Computed values

BaGa2Ge2 (space group I4/mmm), (100) surface, 4.5 Å film by HSE12s => DOS within ~0.2 eV of EF 0.215 states/eV per atom
AlCo2Ru (space group Fm-3m), (1 1 0)-oriented surface, 8.2 Å thick by DFT-r2SCAN => DOS within ~0.2 eV of EF 0.570 states/eV per atom, spin polarization ratio near the Fermi energy -23.96 %, maximum site-projected spin moment 1.827 Bohr magnetons
Heusler SnRu2Mn, (1 1 0)-oriented surface, 4.3 Å thick by DFT-PBEsol (remark: not the ground state) => DOS within ~0.2 eV of EF 0.992 states/eV per atom, maximum site-projected spin moment 2.960 Bohr magnetons
Sn2Ag4Ba3 (space group C2/m), (1 1 0)-oriented surface, 8.9 Å thick by DFT-r2SCAN => DOS within ~0.2 eV of EF 0.722 states/eV per atom
GaAuZr (space group P-6m2) by DFT-PBEsol => DOS within ~0.2 eV of EF 0.372 states/eV per atom
FeHfGe (space group I4/mmm), (1 0 0)-oriented surface, 7.5 Å thick by DFT (LDA) => DOS within ~0.2 eV of EF 0.794 states/eV per atom, spin polarization ratio near the Fermi energy -18.13 %, maximum site-projected spin moment 1.813 Bohr magnetons
beta-Ni4Mo, (1 0 1)-oriented surface, 8.9 Å thick by DFT-PBEsol => DOS within ~0.2 eV of EF 1.055 states/eV per atom
MoW2TaN4 (space group P-6m2) by DFT-PBEsol => DOS within ~0.2 eV of EF 0.333 states/eV per atom, Hill shear modulus 235.2 GPa, Hill-averaged Young's modulus 587.8 GPa, elastic stiffness coefficient c11 655.7 GPa, elastic stiffness coefficient c12 233.0 GPa, elastic stiffness coefficient c13 237.8 GPa
La2CrGa6 (space group Fm-3m), (110) surface, 12.6 Å film by DFT-HSE06 (remark: not the ground state) => DOS within ~0.2 eV of EF 0.380 states/eV per atom, spin polarization ratio near the Fermi energy 1.00 %, maximum site-projected spin moment 3.958 Bohr magnetons
Au6Ca2Sb (space group P-3m1) by HISS => DOS within ~0.2 eV of EF 0.251 states/eV per atom
BaAsF (space group Cmcm), (0 0 1)-oriented surface, 10.8 Å thick by DFT-r2SCAN => DOS within ~0.2 eV of EF 0.170 states/eV per atom
In2Rh, (10-10)-oriented film, thickness: approx. 13 Å by HSE12s => DOS within ~0.2 eV of EF 0.379 states/eV per atom
Bi2U (space group P4/nmm), (1 0 0)-oriented surface, 8.8 Å thick by DFT-PBEsol (remark: not the ground state) => DOS within ~0.2 eV of EF 2.678 states/eV per atom, spin polarization ratio near the Fermi energy 76.49 %, maximum site-projected spin moment 2.272 Bohr magnetons
In3Cu2RhMg3 (space group P-62m) by DFT-HSE06 (remark: doubtful) => DOS within ~0.2 eV of EF 0.326 states/eV per atom
Cr2FeS4 (space group C2/m), (0 0 1)-oriented surface, 5.1 Å thick by DFT-HSE06 => DOS within ~0.2 eV of EF 0.333 states/eV per atom
TiWN (space group I41md), (110) surface, 4.5 Å film by DFT-HSE06 => DOS within ~0.2 eV of EF 0.567 states/eV per atom
InCu4Pd7 (space group P-1), (0 0 1)-oriented surface, 19.8 Å thick by optPBE-vdW => DOS within ~0.2 eV of EF 0.482 states/eV per atom
ZrMoN (space group P4/nmm), (100) surface, 11.2 Å film by DFT-r2SCAN => DOS within ~0.2 eV of EF 0.581 states/eV per atom
NbTaTi3, (110)-oriented film, thickness t ≈ 10 Å (ordered-cell indices), V substitution at the outermost Nb sites by DFT-PBEsol => DOS within ~0.2 eV of EF 1.591 states/eV per atom, spin polarization ratio near the Fermi energy -0.12 %, maximum site-projected spin moment 1.254 Bohr magnetons
HfSbSe4 (space group C2/m) by optB88-vdW => DOS within ~0.2 eV of EF 0.451 states/eV per atom, Hill shear modulus 15.89 GPa, Hill-averaged Young's modulus 40.91 GPa, Hill-averaged Poisson ratio 0.287
Al3Ga2IrSc3 (space group P-62m) by DFT-PBEsol => DOS within ~0.2 eV of EF 0.371 states/eV per atom, Hill shear modulus 75.61 GPa, Hill-averaged Young's modulus 184.6 GPa, elastic stiffness coefficient c11 191.8 GPa, elastic stiffness coefficient c12 53.92 GPa, elastic stiffness coefficient c13 75.20 GPa
Al5Rh6Ti (space group Cmmm), (0 1 0)-oriented surface, 6.3 Å thick by DFT-PBEsol (remark: doubtful) => DOS within ~0.2 eV of EF 0.686 states/eV per atom
MgAgAs-type NiErSb by mBEEF => DOS within ~0.2 eV of EF 2.228 states/eV per atom, Fermi velocity averaged over the Fermi surface 0.277 10⁵ m/s, spin polarization ratio near the Fermi energy -97.37 %, maximum site-projected spin moment 2.640 Bohr magnetons
Ir2HfSc (space group P4/mmm), (1 1 0)-oriented surface, 6.6 Å thick by r²SCAN+SOC => DOS within ~0.2 eV of EF 0.635 states/eV per atom